Computed values

undercoordinated Ge atom (three bonds to Si, one dangling bond) near the boundary between SiO<sub>2</sub> and the (001) surface of relaxed Si<sub>0.75</sub>Ge<sub>0.25</sub>, 0.5 Å into the Si0.75Ge0.25 from interface 2, total charge 0, reaction: Ge• + HF → Ge-F + H | RPBE (remark: one path at one site in one model; not checked against measurements) | initial-state energy relative to the isolated neutral dangling bond and gas-phase HF -0.03 eV | energy of the transition state with respect to the neutral dangling bond plus free HF 2.03 eV | final-state energy on the reaction path, measured from the unreacted neutral dangling bond and isolated HF 1.78 eV | reaction energy for infinitely separated reactants and products 1.61 eV